Relaxed structures from a DFT study of a Si vacancy near the interface of SiO2 on Si(111)

They can include metastable forms and reference structures, such as a clean host or a free molecule. Learned potentials proposed many of the starting structures, and made any amorphous part.

A periodic cell (H12O170Si363, charge +1, net moment 1 μB), relaxed in HSE06:
545
Lattice="11.5491 13.3358 0 -11.5491 13.3358 0 -0.2515 0.7446 30.4363" pbc="T T T"
Si -2.012 3.61 0.557
Si -2.015 16.94 0.573
Si -0.115 0.271 0.696
Si 1.951 3.445 0.746
Si 0.019 6.891 0.729
Si 3.756 6.919 0.748
Si -5.955 10.33 0.691
Si -1.968 10.257 0.687
Si 1.845 10.271 0.74
Si 5.596 10.326 0.695
Si -3.949 13.539 0.675
Si 7.599 13.537 0.657
Si -0.111 13.614 0.721
Si -1.974 23.586 0.686
Si 1.837 23.6 0.736
Si -7.778 13.719 0.792
Si 3.773 13.724 0.807
Si 1.944 16.783 0.783
Si 5.665 16.924 0.844
Si 0.013 20.222 0.758
Si 3.729 20.244 0.762
Si -3.942 6.84 0.852
Si -5.876 16.928 0.851
Si -3.934 20.178 0.877
Si -3.968 9.157 1.341
Si -0.095 2.497 1.439
Si 7.582 9.16 1.363
Si -9.706 12.511 1.442
Si -3.905 15.794 1.429
Si 7.643 15.793 1.406
Si 1.889 5.713 1.479
Si -1.945 5.793 1.483
Si -7.806 9.139 1.518
Si -0.063 9.128 1.494
Si 3.748 9.143 1.526
Si -5.886 12.515 1.515
Si -2.013 12.472 1.494
Si 1.847 12.514 1.456
Si 5.668 12.515 1.513
Si 9.534 12.466 1.476
Si -0.1 15.837 1.478
Si 1.865 19.04 1.547
Si -1.945 19.118 1.515
Si -0.069 22.462 1.504
Si -5.884 19.141 1.617
Si 5.65 19.143 1.59
Si -7.736 15.829 1.762
Si 3.814 15.831 1.782
Si -3.943 9.139 3.74
Si -0.086 2.483 3.815
Si -1.973 5.788 3.836
Si 1.86 5.768 3.84
Si -0.081 9.129 3.841
Si 7.61 9.148 3.763
Si -9.712 12.486 3.814
Si 1.842 12.488 3.826
Si 9.539 12.472 3.83
Si -3.914 15.795 3.816
Si 7.639 15.798 3.791
Si -7.79 9.131 3.864
Si 3.77 9.139 3.87
Si -5.873 12.48 3.863
Si -2.013 12.475 3.853
Si 5.685 12.487 3.864
Si -0.097 15.821 3.86
Si -1.976 19.115 3.877
Si 1.816 19.077 3.928
Si 5.667 19.146 3.918
Si -0.085 22.464 3.852
Si -7.77 15.813 4.048
Si -5.859 19.139 3.954
Si 3.782 15.814 4.067
Si -3.92 4.688 4.598
Si -0.066 4.685 4.643
Si -5.846 8.047 4.628
Si -2.023 8.028 4.587
Si 1.845 8.006 4.609
Si 5.71 8.049 4.643
Si -3.94 11.34 4.588
Si -7.802 11.364 4.631
Si -0.079 11.361 4.608
Si 3.759 11.371 4.636
Si 7.617 11.355 4.607
Si 9.55 14.696 4.612
Si 1.834 21.335 4.628
Si -2.023 21.363 4.608
Si -0.081 24.699 4.609
Si 3.763 4.713 4.719
Si -9.734 14.688 4.658
Si -5.821 14.685 4.675
Si -2.007 14.703 4.651
Si 1.816 14.689 4.674
Si 5.739 14.692 4.678
Si -3.897 18.004 4.661
Si 3.761 18.047 4.742
Si -0.128 17.986 4.781
Si -3.937 11.312 6.941
Si -3.923 4.699 6.956
Si -0.077 4.694 6.989
Si 3.743 4.716 7.036
Si -5.849 8.034 6.983
Si -2.011 8.024 6.958
Si 1.847 8.018 6.961
Si 5.709 8.044 6.995
Si -7.796 11.356 6.989
Si -0.084 11.351 6.962
Si 3.768 11.365 6.994
Si 7.627 11.356 6.968
Si -9.726 14.686 7.011
Si -5.836 14.679 7.012
Si -2.034 14.679 7.025
Si 1.827 14.68 7.026
Si 5.726 14.69 7.018
Si 9.549 14.698 6.971
Si -3.919 18.005 7.045
Si 1.833 21.338 6.976
Si -2.015 21.364 6.979
Si -0.085 24.7 6.966
Si 3.757 18.043 7.062
Si -0.196 17.959 7.19
Si -2.007 3.587 7.749
Si 1.837 10.239 7.743
Si -3.932 13.512 7.74
Si -5.873 16.925 7.737
Si -0.097 0.238 7.787
Si 1.832 3.579 7.783
Si -3.929 6.917 7.767
Si -0.076 6.923 7.752
Si 3.777 6.94 7.774
Si -5.862 10.249 7.764
Si -2.003 10.241 7.755
Si 5.705 10.265 7.776
Si -7.782 13.583 7.776
Si -0.1 13.562 7.771
Si 3.781 13.589 7.782
Si 7.643 13.57 7.773
Si 1.822 16.909 7.794
Si 5.712 16.924 7.762
Si -0.096 20.243 7.785
Si -3.927 20.251 7.787
Si 3.772 20.271 7.782
Si -1.999 23.589 7.768
Si 1.823 23.568 7.754
Si -2.161 16.784 8.105
Si -0.088 0.252 10.141
Si -1.982 3.606 10.095
Si 1.884 3.599 10.122
Si -3.916 6.932 10.13
Si -0.053 6.931 10.11
Si 3.789 6.935 10.115
Si 1.832 10.234 10.093
Si -5.826 10.285 10.116
Si -1.989 10.253 10.118
Si 5.711 10.275 10.13
Si -0.112 13.54 10.119
Si -7.758 13.608 10.137
Si -3.891 13.596 10.071
Si 3.787 13.602 10.144
Si 7.641 13.582 10.121
Si 5.745 16.944 10.099
Si -5.756 16.952 10.058
Si 1.882 16.975 10.124
Si -3.912 20.276 10.142
Si -0.046 20.297 10.13
Si 3.8 20.287 10.124
Si -1.985 23.61 10.132
Si 1.842 23.593 10.105
Si -3.681 15.897 10.57
Si -0.064 2.488 10.881
Si -1.975 5.83 10.883
Si 1.876 5.819 10.907
Si -0.081 9.137 10.94
Si -7.766 9.18 10.879
Si -3.909 9.163 10.911
Si 3.778 9.161 10.877
Si -9.697 12.473 10.882
Si -5.822 12.509 10.915
Si 1.865 12.452 10.884
Si 5.72 12.489 10.936
Si 3.828 15.843 10.899
Si 7.661 15.803 10.887
Si -7.694 15.855 10.871
Si -5.839 19.149 10.899
Si -1.958 19.233 10.917
Si 1.879 19.189 10.929
Si 5.705 19.15 10.913
Si -3.902 22.512 10.923
Si -2.032 12.462 10.953
Si 9.54 12.485 10.964
Si 0.115 15.704 10.962
Si -0.075 22.504 10.959
Si -3.767 15.876 13.014
Si -0.062 2.498 13.219
Si -1.953 5.84 13.229
Si -7.768 9.181 13.215
Si 3.767 9.162 13.212
Si 1.83 12.447 13.22
Si -9.703 12.462 13.223
Si 7.678 15.81 13.231
Si -7.696 15.896 13.208
Si 3.836 15.901 13.235
Si -1.951 19.214 13.238
Si 1.89 5.822 13.266
Si -0.092 9.134 13.315
Si -3.898 9.175 13.27
Si -5.817 12.512 13.271
Si -2.037 12.49 13.32
Si 5.711 12.501 13.297
Si 9.514 12.5 13.334
Si -0.105 15.871 13.255
Si -5.846 19.144 13.254
Si 5.704 19.145 13.269
Si 1.902 19.18 13.282
Si -3.901 22.52 13.279
Si -0.086 22.493 13.33
Si -9.633 14.726 13.82
Si 1.909 14.717 13.793
Si -3.871 4.707 13.932
Si -5.841 8.059 13.944
Si 5.706 8.056 13.937
Si -5.736 14.792 13.89
Si -3.857 18.05 13.89
Si -0.039 4.712 14.02
Si 1.877 8.041 14.046
Si -7.76 11.389 14.019
Si 3.778 11.367 14.02
Si 5.736 14.75 14.025
Si -0.037 18.091 14.029
Si -2.027 8.02 14.129
Si -0.115 11.374 14.059
Si -1.984 14.734 14.08
Si 9.592 14.736 14.111
Si -2.022 21.39 14.15
Si 1.885 21.403 14.054
Si -0.103 24.731 14.069
Si -3.95 11.364 14.172
Si 7.599 11.372 14.185
Si -7.76 18.075 14.17
Si 3.788 18.085 14.188
Si -9.602 14.705 16.1
Si 1.921 14.709 16.083
Si -3.842 18.008 16.209
Si 7.702 18.008 16.244
Si -5.847 8.058 16.258
Si 5.697 8.057 16.25
Si -5.768 14.79 16.256
Si -0.008 4.724 16.366
Si 1.886 8.046 16.398
Si -7.794 11.377 16.366
Si -0.172 11.372 16.414
Si 3.739 11.359 16.364
Si 5.725 14.765 16.366
Si -0.007 18.073 16.371
Si 1.893 21.4 16.404
Si -0.167 24.718 16.423
Si -2.065 7.956 16.524
Si -1.94 14.767 16.477
Si 9.619 14.759 16.501
Si -2.065 21.307 16.541
Si -3.995 11.345 16.59
Si 7.55 11.349 16.602
Si -7.764 18.082 16.614
Si 3.784 18.088 16.628
Si -11.458 13.641 17.047
Si -7.694 13.638 16.954
Si 0.074 13.638 17.027
Si 3.796 13.606 16.993
Si 1.831 3.465 17.144
Si 1.77 10.285 17.086
Si -3.924 13.657 17.14
Si 1.828 16.805 17.138
Si -5.728 16.996 17.123
Si -4.092 20.137 17.134
Si 1.78 23.641 17.093
Si -1.921 3.694 17.232
Si -4.093 6.803 17.153
Si -0.03 6.938 17.167
Si 7.624 13.657 17.169
Si -1.924 17.037 17.217
Si 5.811 16.996 17.156
Si -0.026 20.288 17.169
Si 3.863 7.065 17.296
Si -5.984 10.173 17.267
Si -2.057 10.176 17.299
Si 5.563 10.169 17.265
Si 3.863 20.409 17.302
Si -2.055 23.528 17.313
H -7.677 13.743 18.434
H 3.697 13.665 18.469
O -10.975 13.807 18.621
O 0.557 13.811 18.601
O 1.546 3.002 18.718
O -4.635 6.481 18.7
O 1.649 10.316 18.714
O 1.544 16.332 18.707
O -5.394 17.212 18.733
O -4.637 19.794 18.674
O 1.66 23.664 18.721
O -4.118 13.871 18.761
O 7.445 13.871 18.79
O 6.146 17.232 18.761
O -1.813 3.927 18.867
O 4.146 7.457 18.896
O -6.294 9.866 18.876
O 5.251 9.859 18.873
O -2.007 9.969 18.943
O -1.811 17.263 18.853
O 4.147 20.801 18.901
O -2.006 23.337 18.958
Si 0.182 6.833 19.498
Si -10.328 14.975 19.537
Si 1.204 14.973 19.527
Si 0.185 20.173 19.499
Si -4.981 18.507 19.629
Si 6.567 18.527 19.651
Si -6.998 8.747 19.848
Si 4.548 8.739 19.844
H 1.226 5.852 19.868
H 1.228 19.193 19.874
O -1.277 6.283 20.036
O -1.276 19.618 20.027
O 0.618 8.295 20.101
Si 1.623 9.575 20.141
O -3.576 11.687 20.075
O 7.97 11.702 20.127
Si -3.523 13.294 20.134
O 0.62 21.637 20.096
Si 1.627 22.916 20.144
Si -2.017 4.837 20.204
Si 8.037 13.309 20.168
Si -2.016 18.171 20.194
O -2.009 13.795 20.319
O 9.555 13.803 20.342
O -8.985 14.435 20.251
O 2.537 14.429 20.256
Si -2.648 10.398 20.365
O -3.608 18.257 20.437
Si -2.649 23.744 20.385
O -3.608 4.931 20.454
O 3.152 9.21 20.506
O 3.155 22.55 20.512
O 0.15 1.903 20.709
O 0.123 15.245 20.686
O -6.222 18.7 20.662
O 5.319 18.725 20.673
O -3.555 9.255 21.046
O -3.559 22.589 21.041
O -6.005 8.507 21.125
O 5.542 8.495 21.12
O 1.119 10.661 21.212
O 1.119 23.995 21.219
O -1.493 10.74 21.417
O -4.354 13.824 21.374
O 7.21 13.869 21.398
Si -0.912 14.236 21.411
Si 10.657 14.237 21.432
O -1.493 24.065 21.44
O -1.406 4.165 21.517
O 4.759 14.721 21.542
O -1.41 17.505 21.513
O -6.779 14.733 21.554
Si -8.376 14.8 21.695
Si 3.163 14.797 21.692
O -0.152 12.913 21.926
O -0.146 26.241 21.944
Si -4.825 9.163 22.047
Si 6.722 9.152 22.043
Si -0.115 11.302 22.011
Si -0.112 24.63 22.025
O -8.838 16.292 22.13
O 2.711 16.294 22.121
Si -6.35 18.833 22.274
Si 5.186 18.852 22.284
Si -5.508 14.218 22.388
Si 6.026 14.222 22.394
O 1.402 6.815 22.587
O -5.228 10.623 22.612
O 6.312 10.605 22.618
O -1.541 15.122 22.617
O 10.036 15.124 22.64
O 1.39 20.194 22.601
O -4.916 6.092 22.686
O -4.904 19.411 22.678
O 3.952 6.431 22.755
O -8.902 13.773 22.838
O 2.639 13.776 22.841
O 3.938 19.783 22.765
Si -1.113 3.354 22.868
Si -1.123 16.681 22.858
H 0.62 7.218 22.962
H 0.618 20.61 22.983
O -6.425 17.428 23.069
O 5.111 17.443 23.07
O 0.418 16.752 23.233
O 0.425 3.452 23.251
O -5.945 12.978 23.291
O 5.596 12.962 23.271
O -4.43 8.398 23.438
O -4.934 15.342 23.378
O 6.564 15.337 23.412
O -4.422 21.72 23.428
Si 1.99 3.388 23.521
O 0.015 10.842 23.539
Si 1.981 16.724 23.508
Si 2.564 6.336 23.61
Si 2.548 19.687 23.615
O 0.019 24.164 23.551
Si -5.501 11.565 23.89
Si 6.045 11.559 23.887
Si -4.523 6.892 24.015
Si -4.511 20.215 24.007
O -1.87 4.013 24.115
O 2.462 4.803 24.071
Si -5.552 16.603 24.145
O -1.862 17.339 24.117
O 2.428 18.148 24.05
Si 5.971 16.621 24.158
Si -9.281 14.034 24.399
Si 2.268 14.045 24.403
O -3.129 6.322 24.639
O -9.207 15.623 24.649
O 2.346 15.635 24.644
O -3.117 19.65 24.635
O -10.796 13.589 24.671
O 0.753 13.602 24.684
O -6.732 11.053 24.792
O 4.817 11.057 24.8
O -4.328 17.393 24.808
O 7.212 17.397 24.806
O -4.219 11.743 24.875
O 7.33 11.745 24.868
H -1.693 13.123 24.91
H 9.859 13.089 24.884
O 2.372 7.144 25.011
Si 0.718 10.583 24.958
O 2.296 10.887 24.952
O 2.365 20.472 25.03
Si 0.719 23.906 24.97
O 2.3 24.198 24.959
Si -2.913 4.756 25.065
Si -2.903 18.085 25.068
O -5.734 19.966 25.06
O 5.8 19.97 25.063
O 0.588 9.022 25.294
O -8.246 13.238 25.347
O 3.31 13.253 25.347
O 0.576 22.346 25.311
O -6.519 16.173 25.365
O 4.999 16.229 25.384
Si -8.004 11.655 25.581
Si 3.545 11.669 25.582
Si -0.433 13.066 25.648
Si -0.436 26.391 25.632
O -0.001 11.543 26.038
O 0.008 24.877 26.046
Si 1.467 7.931 26.093
Si 1.46 21.26 26.112
Si -4.027 11.951 26.471
Si 7.532 11.966 26.462
O -2.46 4.634 26.613
O -2.457 17.966 26.618
Si -5.816 19.603 26.64
Si 5.732 19.626 26.649
O -2.623 11.285 26.923
O 8.93 11.284 26.917
O -4.066 13.511 26.878
O 7.506 13.53 26.855
O 10.968 13.96 26.949
Si -6.463 16.582 26.927
Si 5.089 16.615 26.949
O 0.332 7.129 26.953
O -0.559 13.951 26.981
O -5.766 18.04 27.026
O 0.334 20.456 26.98
O 5.805 18.066 27.052
O -4.52 7.068 27.169
O 2.458 8.57 27.205
O -7.787 11.439 27.173
O 3.76 11.452 27.175
O -4.514 20.346 27.193
O 2.451 21.909 27.216
O 4.362 6.8 27.268
O -5.196 11.197 27.262
O 6.357 11.242 27.27
O 4.362 20.147 27.288
O -7.916 16.641 27.6
O 3.645 16.682 27.643
O -5.63 15.469 27.733
O 5.922 15.477 27.72
O -0.615 3.142 27.808
O -0.922 9.369 27.806
O -3.059 15.722 27.798
O 8.49 15.732 27.811
O -0.616 16.48 27.814
O -0.926 22.693 27.82
Si -2.129 3.697 27.892
O -9.982 15.102 27.938
O 1.578 15.128 27.949
Si -2.132 17.025 27.898
Si -0.031 1.651 28.048
Si 3.756 8.072 28.03
O 4.872 9.228 28.034
Si -6.548 10.825 28.018
Si 5.006 10.831 28.005
Si -4.254 14.679 27.974
Si 7.297 14.685 27.963
O -2.085 7.047 28.09
Si -0.647 7.781 28.073
O -6.706 9.226 28.109
Si -2.235 10.27 28.116
Si -0.017 14.996 28.066
O -2.083 20.37 28.115
Si -0.647 21.108 28.098
Si 3.732 21.402 28.061
Si -2.247 23.593 28.106
Si -3.577 7.627 28.314
O -3.469 9.236 28.316
Si -3.578 20.948 28.321
O -3.484 22.557 28.272
Si -8.858 15.962 28.707
Si 2.694 15.987 28.733
O -2.329 4.415 29.336
O -2.337 17.731 29.349
O -0.461 1.07 29.491
O 0.001 7.602 29.535
O 3.403 7.665 29.542
O -2.059 11.109 29.482
O 5.064 11.344 29.527
O -6.478 11.378 29.526
O -4.239 14.089 29.475
O 7.298 14.078 29.457
O -0.444 14.431 29.518
O -2.085 24.422 29.48
O 1.994 3.807 29.593
O -8.039 14.906 29.633
O 1.982 17.153 29.626
O -0.003 20.929 29.563
O 3.339 20.967 29.557
O -4.265 7.192 29.691
H 1.611 10.981 29.685
O 3.512 14.922 29.652
O -4.254 20.544 29.714
H 1.594 24.302 29.681
H -6.273 17.696 29.807
H 5.245 17.681 29.802
